DFT results

thermal Mo ALD on Mo(110) using sequential pulses of CpMo(CO)2(NO), O3 and H2, doses: 10 Pa for 2 s then 100 Pa for 10 s then 100 Pa for 10 s, with 5 s purges; a mean-field microkinetic model on rev-vdW-DF2 (worse than guessing on published processes) (remark: this model missed its lab check; the model has no sink for the precursor's carbon, so any that stays limits growth; saturation is unsure, as dense layers rebuild the surface; no growth of Mo, with solid MoO2 favoured; that may be false, as this functional puts deposition too far uphill); net Mo growth per cycle (100 °C): 0.00 atoms/nm²; net Mo growth per cycle (200 °C): 0.00 atoms/nm²